First-principles data

Calculations on the band of the Si-O stretch of OH bonded to Si (the lower in wavenumber of 2 such; one mode per cell) at the reacting site after the step O-SiMe3* + SiH(NMe2)3 → O-SiH(NMe2)2* + SiMe3(NMe2) (earlier: SiMe3(NMe2) binds at O-H and loses NMe2 as HNMe2) on (101)-oriented alpha-cristobalite SiO<sub>2</sub> with 4.9 Q3 Si-OH surface sites per nm² (1.6 nm² surface cell) with r2SCAN+rVV10 (remark: such values missed their lab check in r2SCAN+rVV10; the product may have lower forms) yield a harmonic wavenumber of 913 cm-1 and a harmonic wavenumber with D in place of H of 914 cm-1.